## amorphous InGaZnO4, O atom (bonded to 1 In, 1 Ga and 2 Zn at 1.81 to 2.58 Å), defect-free, quenched sample 3
DFT-r2SCAN results
remark: such values missed their lab check; a learned potential made the glass
¹⁷O quadrupole coupling constant (C_Q): -3.41 MHz
EFG tensor asymmetry: 0.29